1. orthorhombic (Pca2_1) Hf0.5Zr0.5O2(001) ferroelectric capacitor with Mo(110) electrodes at zero bias, 8 cation planes, ordered alloy, bcc Mo strained to fit, abrupt single-domain slab, polarization taken from cubic fluorite, bottom to top, O interstitial sitting between cation planes 1 and 2 from the bottom, one per 79 Å², neutral cell: LDA on r2SCAN+rVV10 geometries (remark: not checked against measurements; the defect may be spread over several sites) formation energy of the added O (relative to O2 at 0 K, uncorrected) -2.44 eV
2. short-circuited TiN(111)/Hf0.5Zr0.5O2(001)/TiN(111) capacitor with a polar Pca2_1 film and Ti-terminated electrodes, 8 cation planes thick, ordered alloy, rock-salt TiN strained to fit the film, abrupt single-domain model, polarization counted from cubic fluorite, polarized from bottom to top, with one added O atom between cation planes 4 and 5 from the bottom, one per 79 Å², neutral cell: RPBE on r2SCAN+rVV10 geometries (remark: not checked against measurements; the added atom left the layer that it was put in; the film became distorted at an interface) formation energy of the added O (relative to O2 at 0 K, uncorrected) -3.90 eV